formula, functional, remark, "E_f(q = 0), H₂ gas reference [eV]"
interstitial H inside the layer in free-standing monolayer InSe, r2SCAN+rVV10, not checked against measurements, 1.51